DFT results

phosphenic fluoride (PO₂F) (space group P2₁2₁2₁)
functional: HSE
calculated E_g (direct): 7.79 eV
calculated SOC-corrected band gap: 7.71 eV

Cs₂KCd₂Br₇ (space group I4/mmm)
functional: HSE
calculated E_g (direct): 3.16 eV
calculated SOC-corrected band gap: 2.63 eV

RbZnI3 (space group Cmc21)
functional: r2SCAN+rVV10
calculated E_g (direct): 3.51 eV
calculated SOC-corrected band gap: 3.24 eV

KOsF6 (space group R-3)
functional: GW (G0W0@r2SCAN)
calculated E_g (direct): 5.60 eV
quasiparticle weight at the valence band maximum: 0.80
Z_CBM: 0.81

Cu2PuO6 (space group P-1)
functional: r2SCAN+U+rVV10
calculated E_g (direct): 0.34 eV
calculated SOC-corrected band gap: 0.27 eV

C₁₂H₁₀ClNO₂Ru (space group P1̄)
functional: HSE
calculated E_g (direct): 3.58 eV
calculated SOC-corrected band gap: 3.48 eV

MnSn₂Cl₆ (space group P4₂/mnm)
functional: HSE
calculated E_g (direct): 3.55 eV
calculated SOC-corrected band gap: 3.41 eV

CaH₂At₂ (space group C2/m)
functional: HSE
calculated E_g (direct): 4.58 eV
calculated SOC-corrected band gap: 3.38 eV
calculated smallest direct gap including spin–orbit coupling (SOC): 3.58 eV

CsNaTe (space group P4/nmm)
functional: GW (G0W0@r2SCAN)
calculated E_g (direct): 3.94 eV
quasiparticle weight at the valence band maximum: 0.78
Z_CBM: 0.82
calculated SOC-corrected band gap: 3.60 eV
calculated smallest direct gap including spin–orbit coupling (SOC): 3.71 eV

Ac₂O₂(SO₄) (space group C2/c)
functional: HSE
calculated E_g (direct): 6.54 eV
calculated SOC-corrected band gap: 6.23 eV
calculated smallest direct gap including spin–orbit coupling (SOC): 6.43 eV

C₄H₁₀Cl₄MoO₂ (space group Cc)
functional: r2SCAN+rVV10
calculated E_g (direct): 0.49 eV

TmAgHfS4 (space group Imma)
functional: HSE
remark: 4f levels left out
calculated E_g (direct): 1.63 eV
calculated SOC-corrected band gap: 1.61 eV
calculated smallest direct gap including spin–orbit coupling (SOC): 1.61 eV

CsTaCl₂F₄ (space group P4₂/mcm)
functional: HSE
calculated E_g (direct): 5.79 eV
calculated SOC-corrected band gap: 5.64 eV
calculated smallest direct gap including spin–orbit coupling (SOC): 5.70 eV

LiTl₂InCl₆ (space group Fm3̄m)
functional: HSE
calculated E_g (direct): 4.44 eV
calculated SOC-corrected band gap: 4.36 eV
calculated smallest direct gap including spin–orbit coupling (SOC): 4.42 eV

tribasic copper chloride (Cu₂(OH)₃Cl) (space group Pnma)
functional: HSE
calculated E_g (direct): 3.79 eV

Na₂AgAcCl₆ (space group R3)
functional: HSE
calculated E_g (direct): 5.30 eV
calculated SOC-corrected band gap: 5.11 eV
calculated smallest direct gap including spin–orbit coupling (SOC): 5.26 eV

AgPd₂AuF₈ (space group P1̄)
functional: HSE
calculated E_g (direct): 1.17 eV

AgInCr₄Se₈ (space group F4̄3m)
functional: HSE
calculated E_g (direct): 0.79 eV

Sr₃CuMnO₆ (space group C2/c)
functional: r2SCAN+U
calculated E_g (direct): 1.69 eV

C₂₄H₄₀O₂ (space group P1̄)
functional: HSE
calculated E_g (direct): 5.42 eV
calculated SOC-corrected band gap: 5.42 eV

Rb₂TbTmTe₄ (space group P2/m)
functional: HSE
remark: 4f levels left out
calculated E_g (direct): 1.94 eV

NaInCl₃ (space group R3)
functional: HSE
calculated E_g (direct): 3.57 eV
calculated SOC-corrected band gap: 3.43 eV

Na₂CaAsF (space group P4/mmm)
functional: HSE
calculated E_g (direct): 1.99 eV
calculated SOC-corrected band gap: 1.83 eV

ordered Na₀.₅Li₀.₅PuBr₄ (space group P2/m)
functional: r2SCAN+U
calculated E_g (direct): 1.82 eV
calculated SOC-corrected band gap: 1.64 eV